DFT results

With r2SCAN+rVV10, we obtain for Na2Mg2BiAs (P4mm) a Bader partial charge averaged over Na sites of 0.83 e, a Bader partial charge averaged over Mg sites of 1.54 e, a Bader partial charge averaged over Bi sites of -2.33 e and a Bader partial charge averaged over As sites of -2.41 e.
Calculations on Li4FeH6 (Im-3m) with DFT-r2SCAN yield a Bader partial charge averaged over Li sites of 0.87 e, a Bader partial charge averaged over Fe sites of 0.21 e and a Bader partial charge averaged over H sites of -0.62 e.
With DFT-r2SCAN, we obtain for Lu2CH2 (P-3m1, no. 164) a Bader partial charge averaged over Lu sites of 1.82 e, a Bader partial charge averaged over C sites of -2.21 e and a Bader partial charge averaged over H sites of -0.72 e.
With r2SCAN+rVV10, we obtain for C8H7N3O3S (P-1, no. 2) a Bader partial charge averaged over C sites of 0.08 e, a Bader partial charge averaged over H sites of 0.09 e, a Bader partial charge averaged over O sites of -1.30 e, a Bader partial charge averaged over N sites of -0.15 e and a Bader partial charge averaged over S sites of 3.03 e.
With DFT-r2SCAN, we obtain for Cr2 V3 W3 (Immm, no. 71) a Bader partial charge averaged over V sites of 0.70 e, a Bader partial charge averaged over W sites of -0.71 e and a Bader partial charge averaged over Cr sites of 0.01 e.
With r2SCAN+rVV10, we obtain for Cd3 In2 Te6 (C2, no. 5) a Bader partial charge averaged over Cd sites of 0.58 e, a Bader partial charge averaged over In sites of 0.83 e and a Bader partial charge averaged over Te sites of -0.56 e.
With DFT-r2SCAN, we obtain for O12 P4 Rb2 Sr1 (I-4, no. 82) a Bader partial charge averaged over Rb sites of 0.90 e, a Bader partial charge averaged over Sr sites of 1.73 e, a Bader partial charge averaged over P sites of 3.85 e and a Bader partial charge averaged over O sites of -1.58 e.
Calculations on Br2 Pt1 Se1 (P-1, no. 2) with r2SCAN+rVV10 yield a Bader partial charge averaged over Pt sites of 0.18 e, a Bader partial charge averaged over Se sites of 0.30 e and a Bader partial charge averaged over Br sites of -0.24 e.
Calculations on K2 Np1 Rh2 Se6 (C2/m, no. 12) with r2SCAN+rVV10 yield a Bader partial charge averaged over K sites of 0.80 e, a Bader partial charge averaged over Rh sites of 0.35 e, a Bader partial charge averaged over Np sites of 1.83 e and a Bader partial charge averaged over Se sites of -0.69 e.
With DFT-r2SCAN, we obtain for NiAg2Zn3 (Cmmm) a Bader partial charge averaged over Ni sites of -0.29 e, a Bader partial charge averaged over Ag sites of -0.26 e and a Bader partial charge averaged over Zn sites of 0.27 e.
With DFT-r2SCAN, we obtain for Co1 Ge4 Ir2 (C2/m, no. 12) a Bader partial charge averaged over Co sites of -0.18 e, a Bader partial charge averaged over Ir sites of -0.77 e and a Bader partial charge averaged over Ge sites of 0.43 e.
With DFT-r2SCAN, we obtain for Sr2MgAg3In4 (P-4m2) a Bader partial charge averaged over Sr sites of 1.40 e, a Bader partial charge averaged over Mg sites of 1.37 e, a Bader partial charge averaged over Ag sites of -0.80 e and a Bader partial charge averaged over In sites of -0.45 e.
Calculations on rock-salt plutonium monoantimonide with r2SCAN+rVV10 yield a Bader partial charge averaged over Pu sites of 1.45 e and a Bader partial charge averaged over Sb sites of -1.45 e.
Calculations on Ag3 Bi3 In1 Se8 (R-3m, no. 166) with r2SCAN+rVV10 yield a Bader partial charge averaged over Ag sites of 0.41 e, a Bader partial charge averaged over Bi sites of 1.10 e, a Bader partial charge averaged over In sites of 1.22 e and a Bader partial charge averaged over Se sites of -0.72 e.
Calculations on SrEuH2I2 (P4mm) with r2SCAN+rVV10 yield a Bader partial charge averaged over Sr sites of 1.51 e, a Bader partial charge averaged over Eu sites of 1.45 e, a Bader partial charge averaged over H sites of -0.73 e and a Bader partial charge averaged over I sites of -0.75 e.
Calculations on V3 Zn4 (P2_1/m, no. 11) with DFT-r2SCAN yield a Bader partial charge averaged over V sites of 0.38 e and a Bader partial charge averaged over Zn sites of -0.28 e.
With DFT-r2SCAN, we obtain for TiVIn2 (P4/mmm) a Bader partial charge averaged over Ti sites of 0.83 e, a Bader partial charge averaged over V sites of 0.57 e and a Bader partial charge averaged over In sites of -0.70 e.
Calculations on Ba2 Mn1 S6 Ta1 (Fm-3m, no. 225) with DFT-r2SCAN yield a Bader partial charge averaged over Ba sites of 1.55 e, a Bader partial charge averaged over Mn sites of 1.36 e, a Bader partial charge averaged over Ta sites of 2.20 e and a Bader partial charge averaged over S sites of -1.11 e.
With DFT-r2SCAN, we obtain for barium orthoborate (R-3c, no. 167) a Bader partial charge averaged over Ba sites of 1.60 e, a Bader partial charge averaged over B sites of 2.39 e and a Bader partial charge averaged over O sites of -1.60 e.
Calculations on Mg1 Pt2 Sc2 Y1 (P-3m1, no. 164) with DFT-r2SCAN yield a Bader partial charge averaged over Y sites of 1.62 e, a Bader partial charge averaged over Sc sites of 1.49 e, a Bader partial charge averaged over Mg sites of 1.39 e and a Bader partial charge averaged over Pt sites of -3.00 e.
Calculations on In2 Ir2 Pd1 Sn1 Y3 (Amm2, no. 38) with DFT-r2SCAN yield a Bader partial charge averaged over Y sites of 1.71 e, a Bader partial charge averaged over Ir sites of -1.92 e, a Bader partial charge averaged over Pd sites of -1.19 e, a Bader partial charge averaged over In sites of -0.01 e and a Bader partial charge averaged over Sn sites of -0.08 e.
With r2SCAN+U, we obtain for Mn3 O14 P4 Sr1 (P2_1/c, no. 14) a Bader partial charge averaged over Sr sites of 1.73 e, a Bader partial charge averaged over Mn sites of 1.61 e, a Bader partial charge averaged over P sites of 3.87 e and a Bader partial charge averaged over O sites of -1.58 e.
Calculations on Ge1 Pd5 Y1 (P4/mmm, no. 123) with DFT-r2SCAN yield a Bader partial charge averaged over Y sites of 1.74 e, a Bader partial charge averaged over Pd sites of -0.45 e and a Bader partial charge averaged over Ge sites of 0.50 e.
With r2SCAN+rVV10, we obtain for C9H10EuN3O9 (P-1) a Bader partial charge averaged over Eu sites of 2.24 e, a Bader partial charge averaged over C sites of 0.68 e, a Bader partial charge averaged over O sites of -1.27 e, a Bader partial charge averaged over N sites of -0.53 e and a Bader partial charge averaged over H sites of 0.47 e.
With DFT-r2SCAN, we obtain for Ce1 Li8 Se6 (R-3, no. 148) a Bader partial charge averaged over Li sites of 0.89 e, a Bader partial charge averaged over Ce sites of 1.87 e and a Bader partial charge averaged over Se sites of -1.49 e.
With DFT-r2SCAN, we obtain for Ge1 La5 Si2 (I4/mcm, no. 140) a Bader partial charge averaged over La sites of 1.04 e, a Bader partial charge averaged over Ge sites of -1.96 e and a Bader partial charge averaged over Si sites of -1.62 e.
With DFT-r2SCAN, we obtain for Pd6ZnSb2 (P-62m) a Bader partial charge averaged over Pd sites of -0.26 e, a Bader partial charge averaged over Zn sites of 0.43 e and a Bader partial charge averaged over Sb sites of 0.56 e.
With DFT-r2SCAN, we obtain for H3 La1 Pd2 (Cc, no. 9) a Bader partial charge averaged over La sites of 1.73 e, a Bader partial charge averaged over Pd sites of -0.40 e and a Bader partial charge averaged over H sites of -0.31 e.
Calculations on Fe1 Hf1 Mn1 Ta1 (P4mm, no. 99) with DFT-r2SCAN yield a Bader partial charge averaged over Hf sites of 1.24 e, a Bader partial charge averaged over Ta sites of 0.77 e, a Bader partial charge averaged over Mn sites of -0.92 e and a Bader partial charge averaged over Fe sites of -1.08 e.
Calculations on CuZn2InSe4 (I-42m) with DFT-r2SCAN yield a Bader partial charge averaged over Cu sites of 0.42 e, a Bader partial charge averaged over Zn sites of 0.82 e, a Bader partial charge averaged over In sites of 1.13 e and a Bader partial charge averaged over Se sites of -0.80 e.
With r2SCAN+U, we obtain for Fe2 La1 Mg1 O6 (P1, no. 1) a Bader partial charge averaged over La sites of 2.15 e, a Bader partial charge averaged over Mg sites of 1.77 e, a Bader partial charge averaged over Fe sites of 1.92 e and a Bader partial charge averaged over O sites of -1.29 e.
With r2SCAN+rVV10, we obtain for Ca1 K8 Po6 (I-42m, no. 121) a Bader partial charge averaged over K sites of 0.76 e, a Bader partial charge averaged over Ca sites of 1.43 e and a Bader partial charge averaged over Po sites of -1.26 e.